At the r2SCAN meta-GGA level, ordered LaLiSi$_{0.25}$Ge$_{0.75}$ (C2) (on the lattice of La4Zn4SiGe3) shows a density of states within about 0.4 eV of the Fermi level of 0.799 states/eV per atom.
According to MS2, NbWZr$_{2}$S$_{8}$ (P3m1) has a calculated band gap of 0.00 eV.
According to SevenNet-l3i5 (machine-learned potential), Zr$_{4}$Cr$_{2}$IrRh (P4/mmm) (remark: without LO-TO splitting) has a highest zone-center phonon frequency of 212 cm-1.
At the DFT-LDA level, C$_{5}$H$_{4}$P$_{2}$O$_{3}$Te$_{2}$ (P$\bar{1}$) shows a formation energy of -0.06 eV/atom.
At the rVV10 level, C$_{6}$H$_{13}$ClN$_{2}$ (Cmc2$_{1}$) (at 2 GPa) (remark: doubtful: two programs disagree under rVV10) shows a mean electron effective mass of 1.10 m_e.
At the SevenNet-l3i5 (machine-learned potential) level, PbGeTeO$_{6}$ (P$\bar{6}$c2) (remark: without LO-TO splitting) shows a highest zone-center phonon frequency of 675 cm-1.
According to PET-OMat-S (machine-learned potential), Fe$_{9}$Al$_{2}$Zn (P$\bar{3}$m1) has a formation energy of -0.13 eV/atom.
According to mTASK, Mg2WO5 (Cmcm) has a mean electron effective mass of 1.31 m_e.